Computed values

Substitutional Si on the Ge site (site 2 of 3) in ordered Sn0.4Ge0.6 in C2/m, no. 12 (substituted fraction x = 1/18) was studied in AM05 (remark: doubtful: it includes the strain energy of another functional's geometry), where its substitution energy E_sub equals 0.22 eV.

Within HSE, substitutional Cd on the Mg site (14-fold site) in Ag4 Al1 Mg3 in I4/mmm, no. 139 (substituted fraction x = 1/15) is found to have a substitution energy E_sub of 0.26 eV.

Within rVV10, substitutional Co on the Ni site in Nb1 Ni1 Te5 in P21/m, no. 11 (substituted fraction x = 1/4) is found to have a substitution energy E_sub of 0.30 eV.

Within r²SCAN, substitutional In on the Cd site (site 1 of 3) in ordered Cd0.375Hg0.625Se in Pm, no. 6 (substituted fraction x = 1/6) is found to have a substitution energy E_sub of 0.39 eV.

Substitutional Sr on the La site (site 1 of 2) in La3 Pd12 Ti1 in P4/mmm, no. 123 (substituted fraction x = 1/6) was studied in r²SCAN, where its substitution energy E_sub equals 1.54 eV.

Within SevenNet-l3i5 (machine-learned potential), substitutional Sn on the Zn site (site 2 of 2) in Ag1 Ti12 Zn3 in P4/mmm, no. 123 (substituted fraction x = 1/6) is found to have a substitution energy E_sub of -0.70 eV.

Within SG4, substitutional Pt on the Nb site in C15 NbCr2 in Fd-3m, no. 227 (substituted fraction x = 1/8) is found to have a substitution energy E_sub of -0.32 eV.

Within MS0, substitutional S on the N site in As3 Ga6 N1 P2 in Pm, no. 6 (substituted fraction x = 1/4) (remark: doubtful: it includes the strain energy of another functional's geometry) is found to have a substitution energy E_sub of -1.87 eV.

Substitutional Mn on the Mo site in Cr1 Mo1 V2 in Fm-3m, no. 225 (substituted fraction x = 1/8) was studied in BLYP (remark: doubtful: it includes the strain energy of another functional's geometry), where its substitution energy E_sub equals -0.34 eV.

Substitutional Fe on the Ti site in baddeleyite-type TiO2 (substituted fraction x = 1/16) was studied in r2SCAN+rVV10, where its substitution energy E_sub equals 6.66 eV.

Within r2SCAN+SOC, Sb substituting for As (6-fold site) in SrCaZnAs2 in Cmc21 (1 in 12) is found to have a substitution energy E_sub of 0.55 eV.

Substitutional B on the Ga site (next to 4 As) in Al4 As5 Ga2 Sb1 in R3, no. 146 (substituted fraction x = 1/8) was studied in DFT-LDA (remark: doubtful: it includes the strain energy of another functional's geometry), where its substitution energy E_sub equals 1.79 eV.